Calculated properties

With DFT (LDA), we obtain for cobalt carbodiimide (space group P63/mmc, hexagonal) (remark: doubtful: it includes the strain energy of another functional's geometry) an E_f of -0.01 eV/atom.
Calculations on Ca3Ti2O7 (space group I4/mmm) with DFT-r2SCAN yield an E_f of -3.41 eV/atom. Experimentally, Ca3Ti2O7 (Cmc21) has a formation enthalpy of -4004 kJ/mol (298 K).
With PET-OMat-S (machine-learned potential), we obtain for CdAl2GeN4 (space group I-42m, tetragonal) an E_f of -0.69 eV/atom.
Calculations on MoRu (space group P21/m, monoclinic) with DFT-r2SCAN yield an E_f of 0.16 eV/atom.
With TM, we obtain for Zn3TeS2 (space group I212121, orthorhombic) (remark: doubtful: it includes the strain energy of another functional's geometry) an E_f of -0.47 eV/atom.
Calculations on AuAgIn (space group P4/nmm, tetragonal) with DFT-PBEsol yield an E_f of -0.10 eV/atom.
With r2SCAN+SOC, we obtain for Nb2WTiSi4 (space group Pmm2) (remark: doubtful: it includes the strain energy of another functional's geometry) an E_f of -0.28 eV/atom.
With DFT (LDA), we obtain for Ti3Zn2Ga (space group P-3m1, trigonal) an E_f of -0.31 eV/atom.
With DFT-PBEsol, we obtain for In2AlPSb2 (space group Cm, monoclinic) an E_f of -0.14 eV/atom.
With DFT-r2SCAN, we obtain for Pd2Cl3F5 (space group Cm, monoclinic) an E_f of -0.99 eV/atom.
Calculations on MoSi2-type TaNi2 with AM05 (remark: doubtful: it includes the strain energy of another functional's geometry) yield an E_f of -0.34 eV/atom.
With DFT-HSE06, we obtain for Zr4RuCu (space group P4/mmm, tetragonal) (remark: doubtful: it includes the strain energy of another functional's geometry) an E_f of -0.33 eV/atom.
With optB88-vdW, we obtain for InGaAs2 (space group Cm, monoclinic) (remark: doubtful: it includes the strain energy of another functional's geometry) an E_f of -0.25 eV/atom.
With DFT-HSE06, we obtain for YCuZn (space group Cmcm, orthorhombic) (remark: doubtful: it includes the strain energy of another functional's geometry) an E_f of -0.32 eV/atom.
With PET-OMat-S (machine-learned potential), we obtain for Mg2YAs2 (space group P-3m1, trigonal) an E_f of -0.85 eV/atom.
Calculations on BaSrCa2Sb2O (space group I4mm, tetragonal) with MACE-MPA-0 (machine-learned potential) yield an E_f of -1.69 eV/atom.